We ran r²SCAN on the terbium nickel silicide TbNi4Si [Cmmm, #65] and found that its unscreened intraband plasma energy is 4.42 eV, its minimum unscreened plasma energy over polarizations is 3.84 eV, its energy of the lowest plasmon mode is 16.74 eV, its plasmonic quality factor −ε1/ε2 at 633 nm is 0.44, its fraction of incident sunlight absorbed by an opaque specimen is 34 % and its daylight transmittance of a 10 nm film is 28 %. We ran r²SCAN on scheelite NbLaO4 and found that its in-plane (ab) electron effective mass is 2.5 m_e and its electron effective mass along [001] is 20 m_e.